DFT results

Q: What does r2SCAN+rVV10 give for a ferroelectric Pca2_1 HfO2(111) film sandwiched between Ru(0001) electrodes under short-circuit conditions (6 cation planes thick, hcp Ru strained to fit the film, abrupt single-domain model, polarization counted from cubic fluorite, with 1/2 O removed and 1/2 N added for each outermost cation at its top interface, polarized away from the top interface, planes counted from the interface that the polarization points away from) (remark: not checked against measurements)?
A: The mean cation Bader charge q_Bader in cation plane 1 is 2.53 e, the mean cation Bader charge q_Bader in cation plane 2 is 2.66 e, the mean cation Bader charge q_Bader in cation plane 3 is 2.66 e, the mean cation Bader charge q_Bader in cation plane 4 is 2.66 e, the mean cation Bader charge q_Bader in cation plane 5 is 2.66 e and the mean cation Bader charge q_Bader in cation plane 6 is 2.51 e.